La<sub>5</sub>YAu<sub>4</sub>Zn<sub>2</sub> [I4mm]
functional: MACE-MPA-0 (machine-learned potential)
bulk modulus B: 58 GPa

Sc<sub>3</sub>Al<sub>2</sub>GaN<sub>6</sub> [P3m1]
functional: PET-MAD-S 1.6 (machine-learned potential)
bulk modulus B: 163 GPa

Ti [P6/mmm]
functional: r2SCAN
unit cell dimension a: 4.568 angstrom
cell parameter along the c axis: 2.824 angstrom
density: 4.672 g/cm³
average nearest-neighbor distance ⟨d<sub>NN</sub>⟩: 2.700 angstrom
mean Ti–neighbor distance (11 nearest neighbors): 2.897 angstrom
expt.: a = 4.625, c = 2.813 Å (ω, hP2, metastable, decompressed); Ti (P63/mmc): density = 4.5 g/cm³ (wire)

MgCd<sub>2</sub>S<sub>3</sub> [P3m1], (0001) biaxial strain, ε = -2%
functional: PBEsol
strain-induced change in total energy: 5.643 meV/atom
mean in-plane stress σ<sub>∥</sub> (positive = tensile): -1.899 GPa